Calculated properties

According to RPBE on rescaled rev-vdW-DF2 geometries, a substitutional Mo impurity at a lattice site 3.1 Å beneath the (100) surface of W (remark: the same calculation in rev-vdW-DF2 missed its lab check on pure metals) has a ΔE$_{sub}$ (Mo from Mo(s), W to W(s)) of -0.03 eV and a segregation energy relative to the equivalent site 4.6 Å below the surface (negative if this site is favored) of 0.02 eV.
At the RPBE on rescaled rev-vdW-DF2 geometries level, a substitutional Si impurity at a lattice site 2.3 Å beneath the (10-11) surface of Ru (remark: the same calculation in rev-vdW-DF2 missed its lab check on pure metals) shows a ΔE$_{sub}$ (Si from Si(s), Ru to Ru(s)) of -0.37 eV and a segregation energy relative to the equivalent site 4.4 Å below the surface (negative if this site is favored) of 0.04 eV.
At the rev-vdW-DF2 level, a substitutional Hf atom in the top layer of Pd(111) (remark: this method missed its lab check on pure metals) shows a ΔE$_{sub}$ (Hf from Hf(s), Pd to Pd(s)) of -3.59 eV and a segregation energy relative to the equivalent site 4.5 Å below the surface (negative if this site is favored) of 0.62 eV.
At the RPBE on rescaled rev-vdW-DF2 geometries level, Al in place of one Si atom 3.0 Å below the Co/Si-terminated CoSi(100) surface (remark: the same calculation in rev-vdW-DF2 missed its lab check on pure metals; the clean slab may be magnetic) shows a ΔE$_{sub}$ (Al from Al(s), Si to Si(s)) of 0.06 eV.
According to PBEsol on r2SCAN geometries, Si substituted at the Ta position in non-crystalline Ta$_{50}$N$_{32}$O$_{18}$ (mean over sites) (remark: not checked against measurements; a learned potential made the glass) has a substitution energy with bulk Si and bulk Ta as reference states of 1.29 eV.
According to RPBE on rescaled rev-vdW-DF2 geometries, C in place of one Si atom 0.3 Å below the Si-terminated C49-TiSi2(021) surface (axes a < c < b, C relaxes off the site) (remark: the same calculation in rev-vdW-DF2 missed its lab check on pure metals; the real surface would probably be partly covered by its own adatoms) has a ΔE$_{sub}$ for C replacing Si, with μ(C) = E(CH$_4$, gas) − 2 E(H$_2$, gas) and μ(Si) = E(solid Si) per atom of 3.03 eV and a segregation energy relative to the equivalent site 5.1 Å below the surface (negative if this site is favored) of -1.45 eV.
According to RPBE on r2SCAN geometries, Ga on Ta's site in amorphous Ta4N5 (mean over sites) (remark: not checked against measurements; a learned potential made the glass) has a substitution energy with bulk Ga and bulk Ta as reference states of 1.84 eV.
According to BEEF-vdW on rescaled rev-vdW-DF2 geometries, P occupying a single Si vacancy 3.1 Å below the δ-Ni$_2$Si(100) surface with Ni termination (axes b < a < c) (remark: the same calculation in rev-vdW-DF2 missed its lab check on pure metals; the clean slab may be magnetic) has a ΔE for host + PH$_3$(g) → host with P in place of one Si + 3/2 H$_2$(g) + Si(s) of 0.10 eV.
According to rev-vdW-DF2, a single Mg-for-Ni substitution 2.1 Å under the mixed Al–Ni termination of NiAl(110) (remark: this method missed its lab check on pure metals) has a ΔE for host + Mg(s) → host with Mg replacing one Ni + Ni(s, ferromagnetic) of 1.77 eV and a segregation energy relative to the equivalent site 4.2 Å below the surface (negative if this site is favored) of -0.33 eV.
At the r2SCAN+rVV10 on rescaled rev-vdW-DF2 geometries level, Si in place of one Nb atom 2.2 Å below the Nb(110) surface (remark: the same calculation in rev-vdW-DF2 missed its lab check on pure metals) shows a ΔE$_{sub}$ (Si from Si(s), Nb to Nb(s)) of -0.92 eV and a segregation energy relative to the equivalent site 4.6 Å below the surface (negative if this site is favored) of 0.33 eV.
At the BEEF-vdW on rescaled rev-vdW-DF2 geometries level, substitutional Cu at a lattice site 2.2 Å below the stepped Ir(211) surface (remark: the same calculation in rev-vdW-DF2 missed its lab check on pure metals) shows a ΔE$_{sub}$ (Cu from Cu(s), Ir to Ir(s)) of 0.10 eV and a segregation energy relative to the equivalent site 4.6 Å below the surface (negative if this site is favored) of -0.45 eV.
At the BEEF-vdW on rescaled rev-vdW-DF2 geometries level, Ga_Si in NbSi$_2$(10-12) (Si-terminated, top-plane site) (remark: the same calculation in rev-vdW-DF2 missed its lab check on pure metals) shows a ΔE for host + GaH$_3$(g) → host with Ga in place of one Si + 3/2 H$_2$(g) + Si(s) of -1.05 eV and a segregation energy relative to the equivalent site 4.1 Å below the surface (negative if this site is favored) of -0.32 eV.
According to RPBE on rescaled rev-vdW-DF2 geometries, substitutional Cu at a top-layer Si site of Co/Si-terminated CoSi$_2$(110) (remark: the same calculation in rev-vdW-DF2 missed its lab check on pure metals) has a ΔE$_{sub}$ (Cu from Cu(s), Si to Si(s)) of 0.79 eV and a segregation energy relative to the equivalent site 3.8 Å below the surface (negative if this site is favored) of -0.55 eV.
At the rev-vdW-DF2 level, Sn in place of one Ni atom in the top plane of the ferromagnetic Ni(111) surface (remark: this method missed its lab check on pure metals) shows a substitution energy (Sn taken from solid α-Sn, Ni returned to ferromagnetic solid Ni) of -1.63 eV and a segregation energy relative to the equivalent site 4.0 Å below the surface (negative if this site is favored) of -1.61 eV.
At the RPBE on rescaled rev-vdW-DF2 geometries level, the Zn_Ni defect 5.0 Å beneath the Ni/Si-terminated (010) surface of NiSi (axes b < a < c) (remark: the same calculation in rev-vdW-DF2 missed its lab check on pure metals) shows a ΔE for host + Zn(s) → host with Zn replacing one Ni + Ni(s, ferromagnetic) of 2.04 eV.
According to r2SCAN+rVV10 on rescaled rev-vdW-DF2 geometries, F_Si in TaSi$_2$(10-12) (Si-terminated, top-plane site) (F relaxes off the site) (remark: the same calculation in rev-vdW-DF2 missed its lab check on pure metals) has a substitution energy of F for Si (F referenced to gas-phase HF minus ½ H$_2$, Si to solid Si) of -0.63 eV and a segregation energy relative to the equivalent site 4.2 Å below the surface (negative if this site is favored) of -3.65 eV.
At the BEEF-vdW on rescaled rev-vdW-DF2 geometries level, ferromagnetic Co(0001) with one Co atom at a depth of 1.9 Å replaced by F (remark: the same calculation in rev-vdW-DF2 missed its lab check on pure metals) shows a formation energy of substitutional F on the Co site, with μ_F from gas-phase HF − ½ H$_2$ and μ_Co from ferromagnetic bulk Co of 3.23 eV and a segregation energy relative to the equivalent site 4.0 Å below the surface (negative if this site is favored) of 0.07 eV.
At the RPBE on rescaled rev-vdW-DF2 geometries level, one Hf atom replacing one Al atom 5.8 Å under the Al-terminated (100) face of RuAl (remark: the same calculation in rev-vdW-DF2 missed its lab check on pure metals) shows a ΔE$_{sub}$ (Hf from Hf(s), Al to Al(s)) of -0.38 eV.
At the RPBE on rescaled rev-vdW-DF2 geometries level, N in place of one Al atom 1.1 Å below the Al-terminated Al3Ti(110) surface (N relaxes off the site) (remark: the same calculation in rev-vdW-DF2 missed its lab check on pure metals; metastable, as a structure with a displaced host atom lies lower) shows a ΔE for host + NH$_3$(g) → host with N in place of one Al + 3/2 H$_2$(g) + Al(s) of 1.79 eV and a segregation energy relative to the equivalent site 4.0 Å below the surface (negative if this site is favored) of 0.24 eV.
According to BEEF-vdW on rescaled rev-vdW-DF2 geometries, the F_Al defect 4.3 Å beneath the Al/Rh-terminated (110) surface of RhAl (remark: the same calculation in rev-vdW-DF2 missed its lab check on pure metals) has a substitution energy of F for Al (F referenced to gas-phase HF minus ½ H$_2$, Al to solid Al) of 4.80 eV.
According to RPBE on rescaled rev-vdW-DF2 geometries, a substitutional Ru impurity at a lattice site 4.0 Å beneath the (110) surface of Rh (remark: the same calculation in rev-vdW-DF2 missed its lab check on pure metals) has a ΔE$_{sub}$ (Ru from Ru(s), Rh to Rh(s)) of 0.01 eV and a segregation energy relative to the equivalent site 5.2 Å below the surface (negative if this site is favored) of -0.02 eV.
According to RPBE on rescaled rev-vdW-DF2 geometries, a single O-for-Ti substitution 0.8 Å under the mixed Si–Ti termination of TiSi(210) (axes b < c < a, O relaxes off the site) (remark: the same calculation in rev-vdW-DF2 missed its lab check on pure metals; metastable, as the impurity lies over 1 eV lower away from the site) has an E$_{sub}$ (O from H$_2$O(g) − H$_2$(g), Ti to Ti(s)) of 2.51 eV and a segregation energy relative to the equivalent site 5.1 Å below the surface (negative if this site is favored) of -1.16 eV.
At the r2SCAN+rVV10 on rescaled rev-vdW-DF2 geometries level, Sc-terminated ScSi(010) with one Si atom 5.4 Å below the surface replaced by F (axes c < a < b, F relaxes off the site) (remark: the same calculation in rev-vdW-DF2 missed its lab check on pure metals) shows a substitution energy of F for Si (F referenced to gas-phase HF minus ½ H$_2$, Si to solid Si) of 0.17 eV.
According to BEEF-vdW on rescaled rev-vdW-DF2 geometries, Ru in place of one Mo atom 1.7 Å below the Si-terminated hexagonal MoSi2(10-11) surface (remark: the same calculation in rev-vdW-DF2 missed its lab check on pure metals) has a ΔE$_{sub}$ (Ru from Ru(s), Mo to Mo(s)) of -0.10 eV and a segregation energy relative to the equivalent site 4.6 Å below the surface (negative if this site is favored) of -0.26 eV.